Simulation summary

Calculations on an O atom (bonded to 1 In and 2 Ga; to 1 In, 2 Ga and 1 Zn without the defect; 2.57 Å from the defect) at an O vacancy with one H 3.4 Å away (charge -1; as H on metal; the missing O was bonded to 2 Ga and 2 Zn; the metals nearest to the vacant site are Zn at 1.3 Å, Zn at 1.6 Å, Ga at 2.3 Å, In at 2.8 Å and Ga at 3.2 Å) in a-InGaZnO4 (cooling rate 3 K/ps) with DFT (r2SCAN) (remark: such values missed their lab check; a learned potential made the glass; it may ionize in a larger cell; metals trap two of the electrons, and in HSE06 such forms are almost never as stable as charge +1; the sign means little, as η is near 1) yield a C_Q(¹⁷O) of -3.97 MHz and an electric field gradient asymmetry parameter of 0.94.

Calculations on Ca on Zr's site next to Si on Zr's site in monoclinic ZrO2 in P21/c (charge -1, spin 1/2, about C1 symmetry, nucleus: O with 1 Si at 1.69 Å, 1 Zr at 2.16 Å and 1 Ca at 2.61 Å, 2.13 Å from the atom with the most spin) with hybrid DFT (HSE06) (remark: this charge is never the stable one) yield an integrated p spin density inside the atomic PAW sphere of 0.271 electrons.

With r2SCAN+rVV10//rev-vdW-DF2, we obtain for Ni(iPr-amd)2* → Ni(CH3CH(CH3)NC(CH3)NC(CH3)CH3)(iPr-amd)* + H* on the mixed Al/Ni-terminated NiAl(110) surface bearing 1.8 CH3CH(CH2)CH3 per nm² (1.64 nm² cell, iPr-amd: N,N'-diisopropylacetamidinate) (remark: the same calculation in rev-vdW-DF2 missed its lab check on clean surfaces' barriers; the clean surface was searched harder than the layer; it binds differently on the clean surface) an ETS(covered) − ETS(clean), both relative to the gas phase of 0.58 eV.

Calculations on a gain peak (mostly the O-H stretch of hydrogen-bonded OH bonded to Si) in the infrared difference spectrum (after less before, reacting groups only, field normal to the surface, 20 cm-1 line width) of the step O-HfCl3* + MeOH → O-HfCl2(OMe)* + HCl (earlier: HfCl4 binds at O-H and loses Cl as HCl) on α-cristobalite SiO2(101) slab bearing 4.9 single silanols (≡Si-OH) per square nanometer of surface (1.6 nm² supercell) with r2SCAN+rVV10 (remark: not checked against measurements; the product may have lower forms) yield an integrated absorption intensity A gained per cell, as for one IR line of equal height of 160 km/mol.